Compound & System & Theory & Remark & Isotropic ¹⁴N hfcc [MHz] & Nitrogen-14 anisotropic hyperfine parameter (A∥ − a)/2 [MHz] & Site spin magnetisation (Voronoi-cell integration) [electrons] & Spin-up minus spin-down p occupation in the atom's PAW sphere [electrons] \\
\hline
beta-silicon nitride & C_Si–H_i complex, charge 0, spin 1/2, about Cs symmetry, nucleus: N with 1 C at 1.44 Å and 2 Si at 1.77 Å, 1.44 Å from the atom with the most spin & HSE06 & this charge is never the stable one & -2.09 & 4.45 & 0.081 & 0.036 \\